Simulation summary

a free-standing (111) film of 5 cation layers cut from cubic (Fm-3m) HfO2, bare, held to its symmetry by r2SCAN+rVV10 (remark: not checked against measurements; keeps its phase only while its symmetry is held) → average bond length d_avg in cation layer 1 from the surface (mean of both sides of the slab) 2.182 angstrom, average bond length d_avg in cation layer 2 from the surface (mean of both sides of the slab) 2.178 angstrom, average bond length d_avg in cation layer 3 from the surface (mean of both sides of the slab) 2.184 angstrom
methylated amorphous SiO2 with 2.8 Si-CH3/nm² and 1.4 OH/nm² (model of SiOCH), reaction O-H* + TiI4 → O-TiI3* + HI, supercell area 1.45 nm², p_gas = 10 Pa by transition-state theory on HSE06-D3(BJ)//r2SCAN+rVV10 (remark: r2SCAN+rVV10 missed its lab check on sticking probabilities; one patch of a glass that a learned potential made; the slab may have a lower form) → log10 of the net rate per site in s⁻¹ at 150 °C, ignoring competing reactions 3.8, log10 of the net rate per site in s⁻¹ at 250 °C, ignoring competing reactions 3.1, log10 of the net rate per site in s⁻¹ at 350 °C, ignoring competing reactions 2.4, log10 of the net rate per site in s⁻¹ at 450 °C, ignoring competing reactions 2.0
isolated neutral P–Se diatomic system, lowest electronic state found, classical scattering, repulsive part of the potential, vs. center-of-mass energy by scalar-relativistic LDA (remark: not checked against measurements) → MTCS at 100 eV 3.53 Å², MTCS at 300 eV 2.03 Å², MTCS at 1000 eV 1.02 Å², MTCS at 3000 eV 0.477 Å²
S substituting for Si at the Σ11 (113)[1-10] symmetric tilt grain boundary in fluorite CoSi2, one solute atom per 0.94 nm² by r²SCAN (remark: not checked against measurements; the host has moments that may be an artifact; the fracture surfaces are metastable) → Rice-Wang change in work of separation per solute atom, solute at its most stable site on either fracture surface (negative if embrittling) -1.86 eV, areal change in separation energy caused by the solute, for the most favorable site on either fracture surface -0.32 J/m2, E_seg^FS (substitutional in bulk CoSi2 → lowest-energy site on either fracture surface, negative = bound) -2.23 eV
Zr-substituted wurtzite Al0.75Sc0.25N (cation-site fraction 6.25%) with compensating cation vacancies (cation-site fraction 2.08%), (0001) film, -2% biaxial strain, one Al32Sc12Zr3N48 SQS by PBEsol (remark: the same calculation in r2SCAN+rVV10 missed its lab check) → thickness-mode electromechanical coupling coefficient kt² 16.6 %
gas-phase DEA channel AsCl2(NCO) + e⁻ → AsCl2 + NCO⁻ by r2SCAN-D4//ωB97X-D3(BJ) (remark: not checked against measurements) → thermochemical reaction threshold ΔE(0 K) -0.21 eV
gas-phase dissociation RuCp(SiH3)(CO) → Ru(SiH3)(CO) + Cp by B2GP-PLYP-D3(BJ)//ωB97X-D3(BJ) (remark: not checked against measurements) → energy required to break the bond at T = 0 K 4.68 eV
*CHICO → *CICO + *H over Ru(0001) by r2SCAN+rVV10//rev-vdW-DF2 (remark: the same calculation in rev-vdW-DF2 missed its lab check; probably too high; only an estimate, as no saddle converged; further bonds break past the saddle; the top lies below the separated reactants or products) → E_a from the adsorbed reactant 0.75 eV, E_TS relative to the gas-phase reactant -2.94 eV
reactant complex of the gas-phase ligand exchange IrCp(CO)2 + Al(CH3)3 → Ir(CH3)(CO)2 + Al(CH3)2Cp, singlet spin state by ωB97M-V//ωB97X-D3(BJ) (remark: not checked against measurements) → H − H(separated reactants) at 298 K -66.4 kJ mol⁻¹
AlP (F-43m), coherent twin boundary on (111), a rotation twin, repeated every 35 Å by TASK on r2SCAN geometries (remark: not checked against measurements; a shift away from the gap comes only from the repetition) → calculated band gap reduction -0.047 eV, ΔE_VBM (E_VBM minus that of the perfect crystal) 0.010 eV, ΔE_c relative to the perfect crystal (positive = higher in energy) 0.057 eV
solution-phase reaction H2O + In(OH)2(OInF(OH)(H2O))(H2O) → InF(OH)2(H2O) + In(OH)3(H2O) (H2O solvent), solutes in molecular (undissociated) form, 1 M in pure water, implicit solvation only by ωB97M-V/C-PCM//B3LYP-D4 (remark: checked against only a few measurements) → reaction Gibbs energy Δ_rG at 25 °C 38.4 kJ mol⁻¹
amorphous InGaZnO4, Zn atom (bonded to 4 O; 3.95 Å from the defect) at interstitial H (charge +1; as a hydroxyl; nearest metals Ga at 2.4 Å, In at 2.6 Å, Ga at 2.8 Å, Ga at 2.9 Å and Zn at 3.0 Å) by r²SCAN (remark: not checked against measurements; a learned potential made the glass; includes a lasting rearrangement of the glass; without the cell's charged background, about 0.2 eV higher per unit of positive charge; with the core hole its sign may differ) → Zn 1s binding energy shift in the initial-state approximation, relative to the Zn mean in the pristine film 0.07 eV, defect-induced initial-state shift in the Zn 1s binding energy of the same atom -0.04 eV
the gas-phase reaction BMe2(OAc) → BMe2 + OAc by a collision-limit estimate on ωB97M(2)//PBE0-D3(BJ) (remark: not checked against measurements) → common logarithm of an upper bound on the high-pressure-limit rate constant in s⁻¹ at 200 °C -41.5, common logarithm of an upper bound on the high-pressure-limit rate constant in s⁻¹ at 300 °C -30.7, common logarithm of an upper bound on the high-pressure-limit rate constant in s⁻¹ at 400 °C -23.1
CH2NH2* dissociation to CH2NH* + H* on Si-terminated RhSi(011), a MnP-type structure indexed with b < a < c by optB88-vdW//rev-vdW-DF2 (remark: the same calculation in rev-vdW-DF2 missed its lab check) → E_a from the adsorbed reactant 0.94 eV
amorphous Si3N4, surface groups: 4.3 NH2/nm² + 4.3 NH/nm², (diethylamino)trimethylsilane adsorbed, 1.16 nm² of surface per supercell by r2SCAN+rVV10 (remark: one patch of a glass that a learned potential made; the slab has a lower form) → d_min(N_molecule–H_surface) 2.25 angstrom, net QTAIM (Bader) charge of the adsorbed species 0.00 e
interstitial O in a stack of monoclinic HfO2(010) between Mo(110) electrodes with 5.6 more O per nm², N = 9.4×10¹³ cm⁻², 1.3 Å from the electrode's outermost plane at interface 1 by HSE06 (remark: one site in one model; only its sign was checked against measurements) → shift in electron barrier height (positive if the EWF increases) 0.06 eV